DFT results

Mo6 Nb1 Ta1 Ti1(1 1 0) in Fmm2, No. 42, thickness t = 8.6 Å / r²SCAN / mean distance to the nearest neighbour: 2.632 Å / distance between the film's outermost nuclei: 7.334 Å / shortest distance between two atoms: 2.496 Å
Na2H4AlO4Cl in P4/nmm, neutral Cl vacancy, 48-atom cell, from the pure elements / r²SCAN / formation energy: 4.65 eV
V3SnSe8 in P-3m1 / DFT-LDA (remark: doubtful: it includes the strain energy of another functional's geometry) / energy of mixing from SnSe2 and VSe2 in the P-3m1 structure: 102.2 meV/atom
Mo1 Ta1(0 1 0) in C2/m, No. 12, thickness t = 6.8 Å / EAM (force field) / surface energy: 2.14 J/m²
Ge1 Sn3 Y3 in Cmcm, No. 63 / r²SCAN (remark: doubtful: the cell and its end members may not have kept one structure) / energy of mixing from Y3Ge4 and Y3Sn4 in the Cmcm structure: 45.44 meV/atom
Al2 As1 Ga2 Sb3 in C2, No. 5, As-site P (P_As), 1 out of 4 / r²SCAN / theoretical widest gap near the Fermi level: 1.030 eV / theoretical gap between filled and empty levels: 1.030 eV
Pt2 S1 Se2 Te1 in P2_1, No. 4, atomically thin sheet, 3-layer slab / HSE (remark: doubtful) / electron affinity: 4.76 eV
Ir1 O4 Rb4(1 0 0) in I4/m, No. 87, thickness t = 12.2 Å / HISS (remark: not the ground state) / electron affinity: 0.94 eV